{"formula": "Ti6PdC4", "sg": "Cmcm", "xc": "r2SCAN meta-GGA", "reflectance (450 nm) [%]": 48, "reflectance (550 nm) [%]": 46, "reflectance (633 nm) [%]": 45, "reflectance (650 nm) [%]": 45}
{"formula": "Sc4Pd2AgZn", "sg": "R-3m", "xc": "r2SCAN meta-GGA", "reflectance (450 nm) [%]": 27, "reflectance (550 nm) [%]": 32, "reflectance (633 nm) [%]": 48, "reflectance (650 nm) [%]": 52}
{"formula": "Ni12As5", "sg": "I4/m", "xc": "r2SCAN meta-GGA", "reflectance (450 nm) [%]": 42, "reflectance (550 nm) [%]": 50, "reflectance (633 nm) [%]": 56, "reflectance (650 nm) [%]": 57}
{"formula": "LaGaSi", "sg": "I41md", "xc": "r2SCAN meta-GGA", "reflectance (450 nm) [%]": 45, "reflectance (550 nm) [%]": 45, "reflectance (633 nm) [%]": 51, "reflectance (650 nm) [%]": 52}
{"formula": "Co2GeSi", "sg": "P21", "xc": "r2SCAN meta-GGA", "reflectance (450 nm) [%]": 37, "reflectance (550 nm) [%]": 47, "reflectance (633 nm) [%]": 49, "reflectance (650 nm) [%]": 48}
{"formula": "CaMgIn2", "sg": "Fm-3m", "xc": "r2SCAN meta-GGA", "reflectance (450 nm) [%]": 47, "reflectance (550 nm) [%]": 74, "reflectance (633 nm) [%]": 82, "reflectance (650 nm) [%]": 82}
{"formula": "Ba2Mg5In3", "sg": "P-4m2", "xc": "r2SCAN meta-GGA", "reflectance (450 nm) [%]": 61, "reflectance (550 nm) [%]": 56, "reflectance (633 nm) [%]": 57, "reflectance (650 nm) [%]": 57}
{"formula": "Au2Sb", "sg": "Cmcm", "xc": "r2SCAN meta-GGA", "reflectance (450 nm) [%]": 78, "reflectance (550 nm) [%]": 79, "reflectance (633 nm) [%]": 81, "reflectance (650 nm) [%]": 81}
{"formula": "La3YPt8", "sg": "R3m", "xc": "r2SCAN meta-GGA", "reflectance (450 nm) [%]": 52, "reflectance (550 nm) [%]": 58, "reflectance (633 nm) [%]": 60, "reflectance (650 nm) [%]": 60}
{"formula": "WCr", "sg": "Imma", "xc": "r2SCAN meta-GGA", "reflectance (450 nm) [%]": 60, "reflectance (550 nm) [%]": 58, "reflectance (633 nm) [%]": 59, "reflectance (650 nm) [%]": 59}
{"formula": "Ti4AuC2", "sg": "Cmcm", "xc": "r2SCAN meta-GGA", "reflectance (450 nm) [%]": 45, "reflectance (550 nm) [%]": 45, "reflectance (633 nm) [%]": 45, "reflectance (650 nm) [%]": 46}
{"formula": "HfPd6Zn5", "sg": "Cmmm", "xc": "r2SCAN meta-GGA", "reflectance (450 nm) [%]": 50, "reflectance (550 nm) [%]": 54, "reflectance (633 nm) [%]": 53, "reflectance (650 nm) [%]": 54}
{"formula": "BaCa2LaPt", "sg": "P4/mmm", "xc": "r2SCAN meta-GGA", "reflectance (450 nm) [%]": 47, "reflectance (550 nm) [%]": 54, "reflectance (633 nm) [%]": 52, "reflectance (650 nm) [%]": 52}
{"formula": "CaTaIr2", "sg": "P4/mmm", "xc": "r2SCAN meta-GGA", "reflectance (450 nm) [%]": 49, "reflectance (550 nm) [%]": 48, "reflectance (633 nm) [%]": 47, "reflectance (650 nm) [%]": 48}
{"formula": "Sc5O7", "sg": "C2/m", "xc": "r2SCAN meta-GGA", "reflectance (450 nm) [%]": 8, "reflectance (550 nm) [%]": 6, "reflectance (633 nm) [%]": 8, "reflectance (650 nm) [%]": 11}
{"formula": "AgAu2Zn8", "sg": "Immm", "xc": "r2SCAN meta-GGA", "reflectance (450 nm) [%]": 66, "reflectance (550 nm) [%]": 70, "reflectance (633 nm) [%]": 77, "reflectance (650 nm) [%]": 78}
{"formula": "Ti2Pd9Sn", "sg": "P4/mmm", "xc": "r2SCAN meta-GGA", "reflectance (450 nm) [%]": 61, "reflectance (550 nm) [%]": 66, "reflectance (633 nm) [%]": 66, "reflectance (650 nm) [%]": 66}
{"formula": "In3Ga2Bi4", "sg": "C2/m", "xc": "r²SCAN+rVV10", "reflectance (450 nm) [%]": 75, "reflectance (550 nm) [%]": 75, "reflectance (633 nm) [%]": 74, "reflectance (650 nm) [%]": 74}
{"formula": "Co2Ir", "sg": "P6/mmm", "xc": "r2SCAN meta-GGA", "reflectance (450 nm) [%]": 65, "reflectance (550 nm) [%]": 65, "reflectance (633 nm) [%]": 64, "reflectance (650 nm) [%]": 64}
{"formula": "Mn3Sn2Se2", "sg": "R-3m", "xc": "r2SCAN meta-GGA", "reflectance (450 nm) [%]": 44, "reflectance (550 nm) [%]": 47, "reflectance (633 nm) [%]": 48, "reflectance (650 nm) [%]": 48}
{"formula": "CaInGa3", "sg": "Pmn21", "xc": "r2SCAN meta-GGA", "reflectance (450 nm) [%]": 66, "reflectance (550 nm) [%]": 69, "reflectance (633 nm) [%]": 68, "reflectance (650 nm) [%]": 67}
{"formula": "La5PTe5", "sg": "C2/m", "xc": "r²SCAN+rVV10", "reflectance (450 nm) [%]": 29, "reflectance (550 nm) [%]": 25, "reflectance (633 nm) [%]": 24, "reflectance (650 nm) [%]": 22}
{"formula": "Sr2Pd4GaSb3", "sg": "P-4m2", "xc": "r2SCAN meta-GGA", "reflectance (450 nm) [%]": 28, "reflectance (550 nm) [%]": 59, "reflectance (633 nm) [%]": 58, "reflectance (650 nm) [%]": 60}
{"formula": "Fe15Ni", "sg": "Pm-3m", "xc": "r2SCAN meta-GGA", "reflectance (450 nm) [%]": 50, "reflectance (550 nm) [%]": 54, "reflectance (633 nm) [%]": 55, "reflectance (650 nm) [%]": 55}
{"formula": "Pb2MgReO6", "sg": "Fm-3m", "xc": "r2SCAN meta-GGA", "reflectance (450 nm) [%]": 27, "reflectance (550 nm) [%]": 22, "reflectance (633 nm) [%]": 19, "reflectance (650 nm) [%]": 19}
{"formula": "ScMgRhIr", "sg": "F-43m", "xc": "r2SCAN meta-GGA", "reflectance (450 nm) [%]": 42, "reflectance (550 nm) [%]": 56, "reflectance (633 nm) [%]": 59, "reflectance (650 nm) [%]": 59}
{"formula": "Ba2GaSn3", "sg": "Pmm2", "xc": "r2SCAN meta-GGA", "reflectance (450 nm) [%]": 41, "reflectance (550 nm) [%]": 45, "reflectance (633 nm) [%]": 45, "reflectance (650 nm) [%]": 45}
{"formula": "Gd2ThMg", "sg": "P4/mmm", "xc": "r2SCAN meta-GGA", "reflectance (450 nm) [%]": 62, "reflectance (550 nm) [%]": 62, "reflectance (633 nm) [%]": 62, "reflectance (650 nm) [%]": 62}
{"formula": "Mg3NbPd12", "sg": "P4/mmm", "xc": "r2SCAN meta-GGA", "reflectance (450 nm) [%]": 56, "reflectance (550 nm) [%]": 62, "reflectance (633 nm) [%]": 64, "reflectance (650 nm) [%]": 64}
{"formula": "CaZnIn4", "sg": "Cmcm", "xc": "r2SCAN meta-GGA", "reflectance (450 nm) [%]": 74, "reflectance (550 nm) [%]": 74, "reflectance (633 nm) [%]": 76, "reflectance (650 nm) [%]": 76}
{"formula": "TaMoFe4", "sg": "F-43m", "xc": "r2SCAN meta-GGA", "reflectance (450 nm) [%]": 60, "reflectance (550 nm) [%]": 60, "reflectance (633 nm) [%]": 60, "reflectance (650 nm) [%]": 60}
{"formula": "Mg6Pd10Ag", "sg": "P-31m", "xc": "r2SCAN meta-GGA", "reflectance (450 nm) [%]": 53, "reflectance (550 nm) [%]": 58, "reflectance (633 nm) [%]": 61, "reflectance (650 nm) [%]": 62}